rhombohedral SrBa3LiB3N6 in R-3m
functional: DFT-LDA
remark: doubtful: it includes the strain energy of another functional's geometry
energy relative to the composition-weighted average of LiSr4B3N6 and LiBa4B3N6 in their Im-3m forms: -1.256 meV per atom